{"compound": "asymmetric 38.8° grain boundary (-8 -11 10)/(16 -5 -2) (Σ95) in fcc Ir", "method": "PBEsol", "remark": "not checked against measurements", "grain boundary energy per unit area [J/m^2]": 2.1}
{"compound": "the Σ3 (112)[1-10] symmetric tilt grain boundary in fcc Ag", "method": "r2SCAN", "remark": "this method missed its lab check; a lower structure may exist", "grain boundary energy per unit area [J/m^2]": 0.365, "V_exc per unit area [Å]": 0.14}